| Crystal | Space group | Theory | Density of states within about 0.2 eV of the Fermi energy [states/eV per atom] | Spin polarisation of the electronic states near the Fermi level [%] | Maximum atom-resolved spin moment [Bohr magnetons] |
|---|---|---|---|---|---|
| Ni2CoV2Si4 | P3m1 | SCAN+rVV10 | 0.411 | 54.78 | 0.735 |